Simulation summary

According to hybrid DFT (HSE06), H interstitial in amorphous Sn-Zn-O (Sn:Zn = 1:2) (Fermi level at the conduction band edge, relative to ½H2) (remark: a learned potential made the glass; not checked against measurements) has an inter-sample standard deviation of the defect formation energy at its most stable site, charge +1 of 0.11 eV and a standard deviation across samples of the formation energy at the most stable site in charge state -1 (hydride only for charge -1) of 0.21 eV.